## ordered Ga₀.₅Al₀.₅Sb [P4̄m2, no. 115], phosphorus at an interstitial site, ordered alloy
r²SCAN+rVV10 with HSE06 band edges results
remark: a lower state may be missing; spin-orbit coupling matters here, and is left out; a charge may not be stable
ε(0/+) − Ev: 0.39 eV
Ec − ε(0/+): 0.70 eV
ε(-/0) − Ev: 0.52 eV
Ec − ε(-/0): 0.57 eV

## Br_ad on free-standing ML 2H-MoTe₂
rev-vdW-DF2 results
remark: such values missed their lab check
ε(0/+) − Ev: 0.04 eV
Ec − ε(0/+): 1.07 eV
ε(+1/0) vs. vacuum: -5.04 eV
ε(-/0) − Ev: 0.41 eV
Ec − ε(-/0): 0.70 eV
ε(0/-1) vs. vacuum: -4.67 eV

## zinc-blende AlAs, vacant arsenic site, M_tot = 0 μ_B at q = +1, M_tot = 1 μ_B at q = 0
HSE06 hybrid DFT results
remark: one charge is never the lowest (negative U)
ε(0/+) − Ev: 1.37 eV
Ec − ε(0/+): 0.71 eV

## monoclinic HfO2 [P21/c], C on O's site next to La on Hf's site, on the O site with 4 Hf neighbours at a mean 2.20 Å, net spin 1 μB at charge 0 and 0 μB at charge -1
DD-r²SCAN results
ε(-/0) − Ev: 3.75 eV
Ec − ε(-/0): 2.83 eV

## alpha-quartz SiO₂, silver at the silicon position, M_tot = 0 μ_B at q = -1, M_tot = 1 μ_B at q = -2
DD-r²SCAN results
ε(2-/-) − Ev: 5.95 eV
Ec − ε(2-/-): 4.63 eV

## 4H-SiC [P63mc], S on C's site next to Ti on Si's site, in its lowest form at each charge
HSE06 hybrid DFT results
remark: not checked against measurements
ε(+/2+) − Ev: 1.91 eV
rate of change with pressure of ET − EV for the (+2/+1) level: 9 meV/GPa
d(EC − ET)/dp, +2/+1 level: -6 meV/GPa

## diamond cubic Si [Fd3̄m, no. 227], hydrogen at an interstitial site paired with substitutional platinum, energetically preferred configuration in each charge state
HSE06 hybrid DFT results
ε(0/+) − Ev: 0.34 eV
rate of change with pressure of ET − EV for the (+1/0) level: 1 meV/GPa
d(EC − ET)/dp, +1/0 level: -19 meV/GPa

## C [Fd-3m], Be on C's site next to Be on C's site, in its lowest form at each charge
DD-r²SCAN results
ε(2-/-) − Ev: 1.89 eV
rate of change with pressure of ET − EV for the (-1/-2) level: 5 meV/GPa
d(EC − ET)/dp, -1/-2 level: 1 meV/GPa

## wurtzite GaN [P6₃mc, no. 186], calcium at the gallium position paired with beryllium at the gallium position, M_tot = 1 μ_B at q = +1, M_tot = 0 μ_B at q = 0
HSE06 hybrid DFT results
ε(0/+) − Ev: 0.44 eV
Ec − ε(0/+): 2.77 eV

## zincite (ZnO), iridium at the zinc position, M_tot = 0 μ_B at q = +3, M_tot = 1 μ_B at q = +2
r2SCAN meta-GGA results
remark: one charge would lose its carrier to a band; this method missed its lab check
ε(2+/3+) − Ev: -0.05 eV
Ec − ε(2+/3+): 1.31 eV

## Zn4SeS3 [P-43m], N on Se's site, an ordered alloy
HSE06 + a hydrogenic model with r²SCAN's band mass results
remark: not converged with the cell's size; a lower state may be missing; the host's gap may be too narrow; not checked against measurements
ε(-/0) − Ev: 0.15 eV
Ec − ε(-/0): 2.88 eV

## α-BeO, beryllium divacancy, energetically preferred configuration in each charge state
HSE06 hybrid DFT results
remark: the spin is unsure; not checked against measurements
ε(-/0) − Ev: 1.82 eV
rate of change with pressure of ET − EV for the (0/-1) level: 2 meV/GPa
d(EC − ET)/dp, 0/-1 level: 48 meV/GPa